{"formula": "AlCu", "sg": "C2/m, monoclinic", "case": "randomly placed Cl atoms on Cu sites, 6.0 per 100 lattice sites, or 12% of the Cu sites, atoms at rest, averaged over directions", "xc": "PBEsol + Kubo-Greenwood", "remark": "the lattice partly rebuilt itself on relaxing", "residual resistivity [μΩ cm]": 98.7, "residual resistivity per defect concentration [μΩ cm per % of sites]": 16}